DFT results

vdW-DF2 predicts that clausthalite (PbSe) (+2.4% (110) biaxial strain) has an energy relative to the unstrained structure of 8.602 meV/atom and a mean in-plane stress σ_∥ (positive = tensile) of 1.700 GPa.

PBEsol predicts that trigonal Ca₂SrSe₃ (P3̄m1) has an enthalpy of formation of -2.04 eV atom⁻¹.

rVV10 gives trigonal CdPbSe₂ (P3m1) a bulk modulus B_0 of 35 GPa.

PET-OMat-S (machine-learned potential) predicts that TiNb2Ni2Ru (I4/mmm) has a θ_D^el of 353.9 K.

PET-OMat-S (machine-learned potential) predicts that Y2Sc3In2N7 (R3m) (-4.5% biaxial strain in the (0001) plane, other dimensions held) has a lowest optical phonon frequency at Γ (imaginary shown as negative) of 68.51 cm^-1.

HSE06 predicts that tetragonal AuRb₂F₅ (P4/mmm) has a lowest optical phonon frequency at Γ (imaginary shown as negative) of -43.98 cm^-1.

HISS gives tetragonal TiGeO₄ (I4̄m2) (-3.6% biaxial strain in (110), no Poisson relaxation) (remark: without LO-TO splitting) a highest optical phonon frequency at Γ of 882 cm^-1.

CHGNet 0.3.0 (machine-learned potential) predicts that NaLiCdTiO4 (I-4) (+3% biaxial strain in the (001) plane) has a mean atomic volume of 14.1 Å^3/atom.